Relaxed structures from a DFT study of Ge on In's site near the interface of amorphous HfO2 on amorphous In3GaZn2O8

They can include metastable forms and reference structures, such as a clean host or a free molecule. Learned potentials proposed many of the starting structures, and made any amorphous part.

A periodic cell (Ga10GeHf40In29O160Zn20, charge -1), relaxed in r2SCAN:
260
Lattice="11 0 0 0 11 0 0 0 26.6804" pbc="T T T"
O 4.369 5.732 0.328
In 1.718 9.259 0.291
O 5.003 0.006 0.48
O 3.483 8.27 0.705
Ge 9.391 1.677 0.796
Ga 0.843 4.091 0.761
O 10.493 5.414 0.925
Zn 5.06 1.865 1.068
O 0.355 7.83 1.13
O 7.029 5.262 1.432
Zn 6.884 7.345 1.42
O 7.312 9.661 1.469
O 8.821 7.339 1.596
In 9.583 9.369 1.782
O 1.964 5.182 1.911
O 0.676 10.256 1.891
In 1.822 1.019 1.968
In 4.87 9.522 1.959
O 0.772 2.804 2.096
In 3.658 6.535 2.106
Zn 7.196 0.4 2.354
O 9.198 0.388 2.381
O 3.587 2.165 2.395
Zn 5.889 4.108 2.433
In 8.9 5.213 2.383
Ga 0.725 6.511 2.414
O 6.425 2.265 2.495
O 5.385 7.615 2.759
O 3.106 10.444 2.892
O 9.145 3.279 3.098
Zn 2.939 3.823 3.185
O 2.112 7.419 3.28
O 4.582 5.023 3.453
O 5.739 10.718 3.574
O 10.508 5.995 3.679
In 1.517 9.316 3.708
Zn 4.194 0.885 3.815
O 10.243 9.125 3.892
Zn 7.679 2.469 4.002
In 0.001 3.411 4.071
O 0.679 1.252 4.282
O 7.888 5.66 4.29
In 9.909 0.168 4.462
In 5.769 6.569 4.663
In 9.216 7.408 4.662
O 1.888 3.988 4.777
O 7.971 0.691 4.932
O 7.256 8.117 4.888
In 6.609 9.954 5.343
O 3.461 1.337 5.491
O 7.068 3.116 5.746
O 3.826 6.929 5.676
O 9.849 3.752 5.771
O 1.833 9.347 5.777
Ga 8.118 4.672 5.895
In 1.508 1.118 6.243
In 2.619 5.269 6.217
O 6.293 5.519 6.385
O 4.728 9.719 6.361
O 10.597 0.051 6.516
Ga 3.336 8.48 6.526
O 9.88 7.926 6.564
Ga 4.241 0.431 6.898
Zn 5.497 3.61 6.889
In 7.632 1.43 6.971
Zn 0.272 9.189 6.96
O 7.454 10.362 7.221
O 5.558 1.573 7.421
O 3.813 4.23 7.519
O 1.038 5.546 7.501
O 8.751 5.322 7.551
In 10.595 4.006 7.732
O 2.726 0.314 7.916
O 0.84 2.245 7.94
Ga 9.125 7.067 7.962
O 9.062 2.325 8.126
Zn 6.379 6.063 8.189
O 2.851 8.101 8.274
In 10.307 0.586 8.571
O 6.316 4.075 8.836
O 7.522 7.586 8.777
O 0.489 9.764 8.853
Zn 1.476 6.745 8.976
In 7.015 9.703 9.115
O 10.408 7.029 9.299
Zn 5.401 1.315 9.422
Zn 2.136 1.931 9.351
In 2.632 9.803 9.516
In 4.301 4.467 9.563
O 4.949 10.38 9.618
O 7.264 1.17 9.727
O 9.053 10.028 9.748
In 8.011 3.36 9.761
O 10.056 4.242 9.832
O 5.273 6.433 9.835
O 3.977 2.446 9.899
O 2.646 5.656 10.251
Ga 10.511 8.803 10.256
O 10.432 1.201 10.532
O 2.313 0.451 10.748
O 1.341 8.028 10.704
Ga 9.804 5.915 10.793
In 7.012 7.075 11.004
In 3.764 7.207 11.101
O 1.651 2.962 11.204
O 8.007 5.266 11.175
O 6.639 9.102 11.19
In 8.532 0.561 11.262
O 9.166 7.665 11.348
In 10.604 3.032 11.607
O 3.535 9.155 11.634
Ga 5.139 10.134 11.579
O 8.488 2.692 11.774
Zn 0.766 0.385 11.853
In 3.556 1.922 11.938
O 4.055 4.075 12.1
In 2.031 4.793 12.117
O 10.813 9.692 12.084
O 5.428 0.895 12.249
O 10.873 5.251 12.193
O 5.393 6.768 12.546
In 1.359 8.354 12.786
Zn 8.054 4.221 12.905
In 9.142 8.798 13.114
O 8.082 10.7 13.06
O 10.814 1.505 13.16
O 2.58 6.59 13.204
Ga 4.988 5.106 13.263
O 2.606 0.99 13.573
O 5.215 9.854 13.685
O 6.402 4.1 13.799
O 10.724 7.515 13.888
O 1.227 3.926 13.967
Zn 5.878 8.047 13.988
O 7.73 7.693 14.07
Hf 6.362 0.425 14.223
Zn 3.387 10.366 14.335
O 9.208 4.593 14.411
Hf 10.985 5.598 14.388
Zn 9.777 0.707 14.68
Hf 1.181 2.029 14.694
O 2.248 8.771 14.682
O 4.316 5.293 15.001
O 5.2 1.933 15.092
Hf 3.143 6.987 15.348
O 8.077 0.443 15.406
O 0.479 10.932 15.376
Zn 8.293 6.708 15.569
O 10.43 2.415 15.665
O 4.903 7.973 15.673
Hf 5.816 3.898 15.773
O 1.495 5.914 15.841
O 2.464 2.379 16.224
O 5.852 10.762 16.176
O 10.005 5.955 16.259
O 3.116 10.723 16.286
O 7.482 2.81 16.374
Hf 9.26 3.86 16.427
O 6.942 5.458 16.376
Hf 1.369 9.727 16.659
Hf 4.343 1.205 16.846
O 7.647 7.948 17.038
Hf 5.818 8.937 17.202
Hf 7.793 0.924 17.326
O 4.649 3.413 17.345
O 2.518 7.829 17.287
O 10.809 8.292 17.368
O 0.152 4.111 17.583
Hf 0.66 6.422 17.671
O 9.484 10.683 17.653
Hf 2.036 3.319 17.912
O 9.251 2.084 18.225
O 8.63 4.65 18.205
O 5.947 1.277 18.307
Hf 7.08 6.021 18.345
Hf 9.048 8.805 18.328
O 5.315 7.387 18.425
O 4.495 9.901 18.522
O 7.231 10.028 18.517
O 1.301 10.658 18.46
O 3.37 1.872 18.668
O 2.201 5.189 18.711
O 0.904 2.122 19.099
Hf 10.497 0.558 19.213
O 5.983 4.815 19.337
Hf 5.242 2.997 19.442
Hf 10.062 3.676 19.419
Hf 3.601 8.139 19.358
O 10.683 5.87 19.494
O 8.352 7.186 19.479
O 1.485 7.708 19.72
O 10.011 9.478 19.993
Hf 5.912 10.696 20.039
Hf 2.516 0.651 20.074
O 6.841 2.443 20.485
Hf 1.53 5.77 20.644
O 4.531 1.036 20.714
O 9.833 1.929 20.674
O 8.729 4.494 20.718
O 3.626 6.581 20.657
O 2.729 9.686 20.716
O 5.104 9.038 20.911
O 0.648 0.163 20.987
O 0.508 3.978 20.996
O 4.274 3.689 21.124
Hf 9.299 6.341 21.141
Hf 0.708 9.06 21.186
O 7.356 10.665 21.373
O 2.305 1.907 21.685
O 0.106 6.977 21.867
Hf 7.504 3.481 21.982
Hf 0.322 2.111 22.057
O 8.026 7.601 22.068
Hf 4.395 5.484 22.222
O 6.411 5.189 22.366
O 2.255 5.644 22.539
Hf 4.141 2.146 22.643
Hf 3.914 9.119 22.586
Hf 8.227 9.512 22.642
O 1.969 8.558 22.807
O 10.241 9.389 22.795
O 4.167 0.024 23.088
O 8.86 5.368 23.069
O 6.189 2.342 23.215
O 8.917 2.583 23.228
O 4.81 7.346 23.269
O 4.032 4.045 23.62
O 0.593 0.679 23.723
O 0.474 3.258 23.716
Hf 7.257 6.571 23.794
Hf 1.354 6.879 23.842
O 7.279 8.633 24.233
O 8.616 10.907 24.204
O 3.22 1.841 24.536
Hf 9.778 4.174 24.515
Hf 7.517 1.673 24.626
Hf 10.507 10.266 24.694
O 3.759 9.179 24.832
O 6.11 0.159 24.884
O 10.899 5.947 24.874
O 5.762 5.753 24.983
O 2.792 6.285 25.06
Hf 4.095 0.109 25.243
O 0.593 8.531 25.243
Hf 1.168 1.947 25.27
O 8.082 3.461 25.435
O 8.373 6.255 25.505
Hf 3.909 4.282 25.614
Hf 4.486 7.353 25.583
O 10.787 3.274 26.075
Hf 7.249 9.851 26.051
O 10.722 0.662 26.184
O 9.264 9.145 26.214
O 5.362 3.115 26.323
Zn 6.841 4.67 26.29
O 2.275 3.446 26.374
Hf 10.003 7.093 26.366
O 2.31 0.31 26.452
O 6.055 8.226 26.525
O 7.914 0.853 26.571

A periodic cell (Ga10GeHf40In29O160Zn20, charge +1), relaxed in r2SCAN:
260
Lattice="11 0 0 0 11 0 0 0 26.6804" pbc="T T T"
O 4.341 5.734 0.309
In 1.739 9.228 0.274
O 5.085 0.002 0.509
Ge 9.644 1.417 0.539
O 3.49 8.253 0.72
Ga 0.772 4.046 0.84
O 10.432 5.313 0.808
Zn 5.065 1.859 1.109
O 0.383 7.76 1.122
O 7.008 5.242 1.405
Zn 6.885 7.282 1.403
O 8.826 7.324 1.53
O 7.546 9.788 1.454
In 9.658 9.359 1.75
O 0.744 10.172 1.923
O 1.932 5.122 1.954
In 4.877 9.504 1.957
O 9.423 0.628 2.118
In 1.872 0.958 2.09
O 0.744 2.683 2.063
In 3.68 6.505 2.104
In 8.897 5.247 2.34
Zn 7.3 0.465 2.374
O 3.607 2.154 2.445
O 6.474 2.27 2.479
Zn 5.919 4.099 2.477
Ga 0.776 6.513 2.457
O 5.415 7.604 2.746
O 9.21 3.282 2.905
O 3.16 10.417 2.949
Zn 2.991 3.8 3.266
O 2.165 7.389 3.304
O 4.591 5.018 3.458
O 5.802 10.698 3.527
O 10.498 6.016 3.645
In 1.572 9.281 3.747
O 10.198 9.154 3.848
Zn 4.277 0.864 3.853
Zn 7.8 2.535 3.946
In 0.006 3.378 4.029
O 7.89 5.636 4.249
O 0.753 1.206 4.264
In 9.997 0.146 4.536
In 5.77 6.563 4.675
In 9.216 7.404 4.673
O 8.048 0.677 4.752
O 1.869 3.959 4.796
O 7.261 8.089 4.893
In 6.633 9.941 5.312
O 3.52 1.344 5.502
O 7.078 3.089 5.669
O 9.825 3.676 5.702
O 3.849 6.914 5.685
O 1.856 9.299 5.789
Ga 8.107 4.663 5.87
In 2.625 5.26 6.238
In 1.57 1.167 6.267
O 4.759 9.713 6.344
O 6.313 5.483 6.372
O 10.672 0.061 6.532
O 9.904 7.963 6.543
Ga 3.374 8.465 6.549
Ga 4.282 0.418 6.923
In 7.665 1.445 6.905
Zn 5.51 3.586 6.891
Zn 0.326 9.18 7.007
O 7.519 10.388 7.147
O 5.606 1.573 7.407
O 3.826 4.217 7.516
O 8.81 5.342 7.467
O 1.024 5.554 7.478
In 10.591 4.002 7.698
O 2.75 0.31 7.906
O 0.864 2.27 7.938
Ga 9.146 7.084 7.938
O 9.079 2.326 8.086
Zn 6.385 6.065 8.177
O 2.861 8.099 8.283
In 10.321 0.591 8.579
O 7.531 7.597 8.726
O 6.341 4.075 8.808
O 0.516 9.774 8.87
Zn 1.475 6.734 8.98
In 7.048 9.726 9.073
O 10.416 7.036 9.281
Zn 5.436 1.336 9.428
Zn 2.136 1.96 9.376
In 2.653 9.813 9.525
In 4.322 4.467 9.569
O 4.991 10.394 9.568
O 7.299 1.165 9.708
O 9.073 10.035 9.719
In 8.023 3.35 9.754
O 10.05 4.246 9.805
O 5.284 6.434 9.816
O 3.997 2.447 9.896
O 2.654 5.652 10.237
Ga 10.522 8.803 10.26
O 10.44 1.21 10.53
O 2.322 0.466 10.745
O 1.345 8.017 10.716
Ga 9.802 5.916 10.779
In 7.014 7.087 10.99
In 3.762 7.211 11.083
O 1.656 2.97 11.201
O 8.004 5.272 11.158
O 6.671 9.12 11.161
In 8.544 0.559 11.265
O 9.17 7.669 11.331
Ga 5.168 10.141 11.549
In 10.607 3.041 11.603
O 3.564 9.17 11.577
O 8.492 2.696 11.766
Zn 0.774 0.387 11.854
In 3.568 1.926 11.943
O 4.061 4.083 12.09
In 2.035 4.801 12.113
O 10.808 9.697 12.078
O 5.443 0.897 12.231
O 10.871 5.25 12.18
O 5.39 6.78 12.53
In 1.341 8.348 12.793
Zn 8.046 4.227 12.89
In 9.131 8.796 13.105
O 8.086 10.707 13.064
O 10.808 1.504 13.155
O 2.58 6.598 13.206
Ga 4.99 5.12 13.254
O 2.603 0.992 13.573
O 5.207 9.86 13.677
O 6.4 4.11 13.8
O 10.708 7.512 13.884
O 1.221 3.93 13.96
Zn 5.865 8.053 13.984
O 7.718 7.7 14.07
Hf 6.356 0.425 14.218
Zn 3.378 10.365 14.336
O 9.196 4.602 14.406
Hf 10.974 5.596 14.378
Zn 9.763 0.71 14.674
Hf 1.169 2.032 14.682
O 2.233 8.775 14.687
O 4.312 5.301 14.993
O 5.19 1.936 15.089
Hf 3.137 6.99 15.345
O 8.066 0.447 15.412
O 0.467 10.941 15.386
Zn 8.28 6.713 15.565
O 10.418 2.423 15.664
O 4.892 7.98 15.676
Hf 5.802 3.904 15.763
O 1.489 5.912 15.843
O 2.453 2.369 16.221
O 5.842 10.768 16.184
O 9.996 5.962 16.257
O 3.106 10.715 16.299
O 7.466 2.815 16.385
Hf 9.244 3.866 16.413
O 6.931 5.46 16.383
Hf 1.353 9.744 16.668
Hf 4.321 1.212 16.835
O 7.633 7.952 17.048
Hf 5.806 8.943 17.203
Hf 7.77 0.928 17.325
O 4.63 3.422 17.345
O 2.506 7.826 17.305
O 10.798 8.294 17.378
O 0.131 4.112 17.583
Hf 0.643 6.425 17.65
O 9.469 10.691 17.662
Hf 2.009 3.316 17.898
O 9.23 2.082 18.25
O 8.623 4.653 18.203
O 5.907 1.28 18.308
Hf 7.068 6.018 18.347
Hf 9.033 8.816 18.323
O 5.301 7.387 18.434
O 4.488 9.897 18.54
O 7.215 10.041 18.537
O 1.272 10.678 18.489
O 3.335 1.883 18.678
O 2.182 5.169 18.732
O 0.874 2.153 19.135
Hf 10.466 0.567 19.232
Hf 3.592 8.146 19.346
Hf 5.201 3.005 19.421
Hf 10.046 3.675 19.413
O 5.98 4.81 19.363
O 10.684 5.857 19.502
O 8.351 7.188 19.48
O 1.475 7.71 19.738
O 9.997 9.482 20
Hf 5.885 10.73 20.035
Hf 2.463 0.69 20.102
O 6.802 2.401 20.458
Hf 1.525 5.766 20.637
O 4.476 1.049 20.739
O 9.795 1.946 20.703
O 8.691 4.51 20.696
O 3.611 6.587 20.662
O 2.704 9.715 20.732
O 5.086 9.067 20.938
O 0.602 0.189 21.03
O 4.259 3.692 21.137
O 0.439 3.991 21.091
Hf 9.307 6.339 21.11
Hf 0.702 9.063 21.162
O 7.312 10.676 21.406
O 2.245 1.935 21.753
Hf 7.471 3.47 21.917
O 0.109 6.968 21.878
Hf 0.245 2.159 22.11
O 8.019 7.575 22.082
Hf 4.387 5.496 22.21
O 6.404 5.182 22.381
O 2.257 5.604 22.538
Hf 4.102 2.162 22.64
Hf 3.894 9.149 22.587
Hf 8.163 9.489 22.64
O 1.946 8.57 22.826
O 10.194 9.331 22.774
O 4.177 0.054 23.142
O 8.877 5.324 23.053
O 6.167 2.331 23.181
O 8.905 2.586 23.194
O 4.758 7.362 23.271
O 4.035 4.054 23.644
O 0.589 0.619 23.779
Hf 7.261 6.545 23.787
Hf 1.351 6.849 23.805
O 0.348 3.186 23.934
O 8.625 10.868 24.213
O 7.226 8.614 24.257
Hf 7.53 1.688 24.525
Hf 9.649 4.238 24.544
O 3.166 1.852 24.586
Hf 10.513 10.126 24.608
O 6.16 0.198 24.942
O 10.943 5.87 24.878
O 3.77 9.212 24.873
O 5.775 5.816 25.004
O 2.806 6.305 25.053
O 0.606 8.455 25.245
Hf 4.132 0.13 25.272
Hf 1.191 1.825 25.305
O 7.932 3.507 25.35
O 8.438 6.196 25.438
Hf 3.752 4.315 25.602
Hf 4.499 7.374 25.579
O 9.28 9.093 26.149
Hf 7.284 9.851 26.053
O 2.005 3.545 26.243
O 10.809 0.405 26.268
Zn 6.663 4.597 26.306
Hf 10.034 7.058 26.341
O 10.415 2.837 26.402
O 5.178 3.147 26.377
O 2.36 0.299 26.499
O 8.07 1.029 26.514
O 6.055 8.306 26.612

A periodic cell (Ga10GeHf40In29O160Zn20, net moment 1 μB), relaxed in r2SCAN:
260
Lattice="11 0 0 0 11 0 0 0 26.6804" pbc="T T T"
In 1.753 9.094 0.224
O 4.176 5.657 0.339
O 4.914 0.067 0.584
Ge 9.768 1.383 0.607
O 10.248 5.152 0.732
Ga 0.528 3.836 0.816
O 3.545 8.226 0.755
O 0.625 7.376 0.968
Zn 4.941 1.912 1.166
O 0.392 2.039 1.338
O 6.948 5.284 1.413
Zn 6.936 7.339 1.384
O 7.444 9.704 1.407
O 8.9 7.316 1.548
In 9.588 9.352 1.789
O 0.728 9.923 1.887
In 4.916 9.5 1.954
In 3.773 6.503 2.137
Zn 7.265 0.503 2.159
O 9.347 0.504 2.178
In 1.81 0.78 2.155
O 1.385 4.505 2.384
In 8.832 5.234 2.35
Ga 0.766 6.302 2.444
O 3.456 2.088 2.484
O 6.452 2.299 2.475
Zn 5.9 4.119 2.515
O 5.468 7.592 2.774
O 9.299 3.275 2.915
O 3.129 10.281 3.027
O 2.173 7.112 3.318
Zn 3.027 3.658 3.535
O 4.517 4.974 3.491
O 5.853 10.717 3.488
O 10.456 6.009 3.685
Zn 4.277 0.775 3.829
In 1.57 9.046 3.781
Zn 7.832 2.48 3.921
O 10.229 9.159 3.885
O 0.756 1.469 4.1
In 0.022 3.675 4.092
O 7.854 5.662 4.244
In 10.085 0.24 4.454
In 5.799 6.598 4.72
In 9.221 7.447 4.717
O 8.12 0.708 4.829
O 7.267 8.12 4.962
O 1.904 3.792 5.121
In 6.69 10.009 5.31
O 3.594 1.455 5.432
O 7.105 3.11 5.64
O 9.831 3.818 5.758
O 3.915 6.929 5.769
O 1.889 9.074 5.824
Ga 8.091 4.698 5.878
In 1.622 1.599 6.162
O 4.769 9.786 6.326
In 2.683 5.314 6.367
O 6.302 5.465 6.389
O 10.848 0.235 6.455
O 9.909 8.083 6.565
Ga 3.458 8.484 6.64
Ga 4.282 0.5 6.869
In 7.707 1.483 6.9
Zn 5.528 3.594 6.908
Zn 0.348 9.321 6.958
O 7.538 10.428 7.177
O 5.633 1.604 7.41
O 8.765 5.465 7.479
O 1.023 5.681 7.497
O 3.844 4.195 7.599
In 10.569 4.135 7.747
O 2.732 0.476 7.818
Ga 9.136 7.215 7.948
O 0.882 2.443 7.965
O 9.101 2.379 8.099
Zn 6.528 6.053 8.187
In 10.424 0.694 8.542
O 3.042 8.165 8.454
O 6.391 4.07 8.824
O 7.532 7.685 8.752
O 0.57 9.834 8.859
Zn 1.411 6.792 9.037
In 7.077 9.807 9.104
O 10.385 7.103 9.298
Zn 5.46 1.381 9.421
Zn 2.152 2.136 9.395
In 2.685 10.043 9.438
In 4.402 4.493 9.634
O 4.947 10.458 9.583
O 7.315 1.166 9.742
O 9.13 10.093 9.723
In 8.055 3.359 9.787
O 10.046 4.32 9.833
O 5.377 6.432 9.771
O 4.035 2.486 9.933
O 2.71 5.716 10.207
Ga 10.545 8.865 10.274
O 10.485 1.298 10.513
In 3.793 7.445 10.633
O 2.321 0.59 10.74
O 1.299 7.979 10.741
Ga 9.789 5.989 10.81
In 7.013 7.148 11.05
O 6.615 9.171 11.142
O 1.679 3.079 11.199
O 7.999 5.329 11.186
In 8.621 0.6 11.272
O 9.158 7.738 11.357
In 10.641 3.114 11.65
O 3.505 9.224 11.577
Ga 5.126 10.198 11.572
O 8.525 2.738 11.791
Zn 0.792 0.433 11.858
In 3.577 1.998 11.974
O 4.074 4.145 12.088
In 2.067 4.918 12.086
O 10.843 9.743 12.082
O 10.886 5.32 12.183
O 5.436 0.946 12.251
O 5.271 6.875 12.469
In 1.381 8.383 12.799
Zn 8.087 4.288 12.908
O 8.086 10.73 13.044
In 9.147 8.841 13.14
O 10.803 1.527 13.157
Ga 5.007 5.212 13.223
O 2.275 6.531 13.448
O 2.596 1.022 13.571
O 5.19 9.898 13.672
O 6.412 4.187 13.766
O 1.211 3.934 13.937
O 10.699 7.607 13.94
O 7.682 7.704 14.018
Zn 5.822 8.075 13.957
Hf 6.364 0.446 14.212
O 9.261 4.672 14.393
Hf 0.075 5.683 14.386
Zn 3.376 10.407 14.364
Zn 9.773 0.73 14.692
Hf 1.168 2.072 14.684
O 2.256 8.807 14.719
O 4.333 5.344 14.975
O 5.202 1.965 15.063
O 8.075 0.423 15.407
Hf 3.121 6.99 15.387
O 0.474 10.961 15.389
Zn 8.298 6.735 15.518
O 10.41 2.434 15.67
Hf 5.823 3.926 15.729
O 4.887 8.006 15.669
O 1.522 5.863 15.948
O 2.46 2.411 16.219
O 5.838 10.796 16.181
O 7.492 2.821 16.338
O 10.023 6.005 16.263
O 3.107 10.763 16.322
Hf 9.257 3.913 16.383
O 6.968 5.467 16.355
Hf 1.357 9.763 16.664
Hf 4.339 1.258 16.831
O 7.632 7.96 17.025
Hf 5.804 8.955 17.195
Hf 7.775 0.935 17.318
O 4.683 3.426 17.325
O 2.519 7.848 17.333
O 10.807 8.315 17.38
O 0.103 4.101 17.597
Hf 0.624 6.442 17.69
O 9.475 10.693 17.653
Hf 1.977 3.318 17.907
O 8.612 4.646 18.186
O 5.919 1.292 18.314
O 9.203 2.061 18.283
Hf 7.073 6.022 18.327
Hf 9.027 8.82 18.308
O 5.301 7.392 18.42
O 7.217 10.045 18.523
O 1.277 10.671 18.494
O 4.494 9.89 18.556
O 3.343 1.909 18.682
O 2.175 5.155 18.746
O 0.865 2.132 19.132
Hf 10.458 0.552 19.247
Hf 3.579 8.135 19.331
Hf 5.216 3.021 19.428
Hf 10.018 3.651 19.418
O 5.967 4.834 19.351
O 10.661 5.838 19.507
O 8.351 7.184 19.468
O 1.449 7.686 19.723
O 9.993 9.478 19.987
Hf 5.888 10.724 20.04
Hf 2.474 0.676 20.091
O 6.79 2.419 20.493
Hf 1.507 5.74 20.637
O 4.477 1.023 20.749
O 9.797 1.926 20.722
O 8.652 4.48 20.68
O 3.6 6.587 20.657
O 2.708 9.687 20.72
O 0.617 0.163 21.026
O 5.106 9.075 20.973
O 4.247 3.671 21.137
O 0.432 3.974 21.07
Hf 9.284 6.302 21.113
Hf 0.698 9.047 21.149
O 7.346 10.67 21.38
O 2.257 1.908 21.751
O 0.091 6.939 21.877
Hf 7.487 3.444 21.98
Hf 0.266 2.138 22.122
O 7.997 7.536 22.074
Hf 4.367 5.475 22.201
O 6.372 5.132 22.41
O 2.248 5.569 22.521
Hf 3.888 9.13 22.598
Hf 8.157 9.456 22.613
Hf 4.105 2.143 22.661
O 10.176 9.316 22.735
O 1.934 8.545 22.812
O 8.836 5.265 23.026
O 4.148 0.042 23.177
O 6.168 2.266 23.211
O 8.909 2.525 23.239
O 4.736 7.329 23.269
O 4.023 4.032 23.638
O 0.573 0.6 23.78
Hf 7.243 6.496 23.792
Hf 1.325 6.812 23.781
O 0.395 3.182 23.885
O 7.207 8.575 24.222
O 8.592 10.794 24.243
Hf 7.531 1.661 24.601
Hf 9.644 4.175 24.557
Hf 10.512 10.083 24.592
O 3.158 1.879 24.653
O 10.926 5.822 24.841
O 3.765 9.171 24.88
O 6.149 0.176 25.044
O 5.748 5.808 25.048
O 2.782 6.263 25.023
O 0.587 8.396 25.206
Hf 4.088 0.112 25.309
O 7.818 3.539 25.284
Hf 1.126 1.779 25.354
O 8.435 6.191 25.413
Hf 3.646 4.242 25.59
Hf 4.463 7.326 25.58
Hf 7.322 9.769 25.986
O 10.235 2.778 26.1
O 10.74 0.302 26.217
O 9.297 9.012 26.157
O 1.895 3.561 26.285
Zn 6.599 4.566 26.333
Hf 10.054 6.999 26.324
O 2.287 0.172 26.421
O 5.11 3.154 26.414
O 8.11 1.022 26.61
O 6.055 8.254 26.556
